1. (010)-oriented marcasite-type iron diselenide surface, 5.8 Å film: SevenNet-l3i5 (machine-learned potential) surface energy 0.82 J/m²
2. (100)-oriented Al2Cu surface (C2/m, #12), 20.1 Å film: LDA work function 4.36 eV